Simulation summary

TiTaRuCo (space group Pmmm, No. 47) | PET-OMat-S (machine-learned potential) (remark: without LO-TO splitting) | top zone-centre optical mode: 266 cm^-1
MoReS2Se2 (space group P3m1, No. 156) | PBE+D3(BJ) | cell volume per atom: 18.2 Å3/atom